Calculated properties

r2SCAN+SOC predicts that Cr4Ru (I4/m, No. 87) has a magnetic anisotropy energy density of -1.66 MJ/m³ and a MAE of -0.17 meV per magnetic atom.

r2SCAN+SOC gives FeRh7 (Fm-3m) a magnetic anisotropy energy density of -0.59 MJ/m³ and a MAE of -0.40 meV per magnetic atom.